Computed values

a-GaZnO (Ga:Zn = 1:5), Zn atom (bonded to 4 O; 2.50 Å from the defect) at an O vacancy holding two H (charge +2; as one H on metal and a hydroxyl; the missing O was bonded to 1 Ga and 3 Zn; nearest metals Ga at 1.7 Å, Zn at 2.1 Å, Zn at 2.1 Å, Zn at 2.3 Å and Zn at 3.4 Å)
functional: DFT-r2SCAN
remark: such values missed their lab check; a learned potential made the glass
nuclear quadrupole coupling constant C_Q of ⁶⁷Zn: 27.1 MHz
electric field gradient asymmetry parameter: 0.66